Task: estimate the HISS result for a BaPd2SbSn(100) slab in P4/nmm (9.3 Å film).
Answer: work function 3.97 eV